At the TASK level, interstitial hydrogen near the interface of an Al2O3 layer on As-terminated GaAs(001) (1.0 Å into the GaAs from interface 2, the lower As-terminated (001) face of GaAs against Al2O3, bonded to 1 As at charge +1, bonded to 1 As at charge -1) (remark: one site in one model; a metastable level in HSE06; the same calculation in HSE06 missed its lab check) shows an E(+1/0) − EV, with EV of GaAs of 1.29 eV and an E(0/-1) − EV, with EV of GaAs of 0.56 eV.